First-principles data

We ran r2SCAN+rVV10 with HSE06 band edges on Te on Ta's site in Ta6O13(TeO3)2 (P63/m) and found that its transition level above valence band (+1/-1) is 2.54 eV and its transition level below conduction band (+1/-1) is 1.80 eV.
When a Ni_Al center in rhombohedral tetraaluminium tricarbide (6c lattice site at (0, 0, 0.29) in reduced coordinates) is calculated with r2SCAN with HSE06 band edges, the emission width at 300 K (hole capture at charge -2) is 0.42 eV.
We ran HSE06 hybrid DFT on a (1 5 2)-oriented ordered Cd0.2Zn0.8Te0.8Se0.2 surface (Imm2, #44) (CdSe termination above Zn4Te4, from the bulk band edges) and found that its electron affinity is 3.67 eV.
We ran r2SCAN meta-GGA on a (20-21)-oriented LaCo3Ga2 surface (P6/mmm, #191) (half a layer of Ga termination above 2 Co) and found that its tensile surface stress averaged over directions is 2.0 N/m.
We ran r2SCAN meta-GGA on a random alloy of Ge0.244Sn0.756 (Fd-3m, #227) and found that its mean nearest neighbour distances (Ge–Ge) is 2.53 Å, its mean nearest neighbour distances (Ge–Sn) is 2.68 Å and its mean nearest neighbour distances (Sn–Sn) is 2.82 Å.
When a (1 0 3)-oriented alpha-zinc diphosphide surface (P43212, #96) (P termination above Zn, from the bulk band edges) is calculated with HSE06 hybrid DFT, the ionization energy is 5.88 eV.
We ran r2SCAN with HSE06 band edges on a V_P center in ordered MgSn0.5Ge0.5P2 (I-4, #82) and found that its emission width at 300 K (hole capture at charge -1) is 0.29 eV.
When O diffusion via vacancies in hexagonal lanthanum sesquioxide (2+ charge state) is calculated with HSE06 hybrid DFT (remark: not checked against measurements), the migration barrier (one hop, over the second shortest distance, 3.14 Å) is 0.44 eV.
We ran r2SCAN meta-GGA on a (21-30)-oriented K6MgO4 surface (P63mc, #186) (K termination above K (out of KMgO), K, half a layer of O, half a layer of O, 2 K, half a layer of O, MgO (out of KMgO) and K, from the bulk band edges) (remark: The ionisation energy lies outside the usual range, so it may be wrong) and found that its ionization energy is 1.68 eV.
We ran r2SCAN+rVV10 with HSE06 band edges on a La_Sr center in SrAl2Se4 (Cccm, #66) (in the growth limit that most favours this defect) (remark: further charges may be stable) and found that its formation energy with Fermi level in mid gap is -0.03 eV.
When a V_Mg center in double perovskite Ba2MgMoO6 (in the growth limit that most favours this defect) is calculated with r2SCAN with HSE06 band edges, the formation energy with Fermi level in mid gap is 1.77 eV.
We ran r2SCAN with HSE06 band edges on a N_Se center in LiGeSe2 (P-1, #2) (Wyckoff position 2i (0.29, 0.78, 0.4), at the chemical potential limit that most favours the defect) (remark: further charges may be stable) and found that its formation energy with Fermi level at valence band top (charge 0) is 2.66 eV and its formation energy with Fermi level at valence band top (charge -1) is 3.47 eV.
When a (1 0 0)-oriented LaAuSe2 surface (Pbcm, #57) (half a layer of Au termination above Se) is calculated with r2SCAN+rVV10, the tensile surface stress averaged over directions is 0.5 N/m.
We ran r2SCAN meta-GGA on the (011) surface of Ca2P2S6 (P21/c) (ending in CaS over 4 S) and found that its calculated gap at face is 3.52 eV.
When a (0 1 0)-oriented BaYF5 surface (C2/c, #15) (2 F termination above Ba) is calculated with r2SCAN meta-GGA, the tensile surface stress averaged over directions is 0.3 N/m.
We ran HSE06 hybrid DFT on a Li_Hg center in ordered Hg0.5Cd0.5Te (Pmn21, #31) and found that its transition level above valence band (0/-1) is 0.04 eV and its transition level below conduction band (0/-1) is 0.68 eV.